Crystal  Symmetry  Case  Method  Density of states within about 0.2 eV of the Fermi level [states/eV per atom]
HfMoS3Te  P3m1  ε_biax = -0.8% in the (0001) plane  HSEsol  0.221
SrSi2  P63/mmc  -  WC  0.287